DFT results

compound  method  remark  result
YH2(111) on top of Bi2Te3(0001)  r2SCAN+rVV10  -  shortest film–substrate distance 2.94 Å; interfacial dipole shift -2.11 eV
TiB(101) on top of SrN2O6(100)  r2SCAN+rVV10  this method failed a lab check: work of separation  work of interfacial separation 6.31 J m⁻²
InGaAs (6.25% In)–AlGaAs (43.75% Al) heterointerface, coherently strained to (001)-oriented GaAs  HSE06 + SOC  -  conduction-band offset (Al0.4375Ga0.5625As minus In0.0625Ga0.9375As) 0.442 eV; valence-band offset (In0.0625Ga0.9375As minus Al0.4375Ga0.5625As) 0.282 eV; theoretical band gap of In0.0625Ga0.9375As 1.19 eV; theoretical band gap of Al0.4375Ga0.5625As 1.92 eV
SrSn(010) on top of GaPO4(10-12)  r2SCAN+rVV10  this method failed a lab check: work of separation  work of interfacial separation 1.91 J m⁻²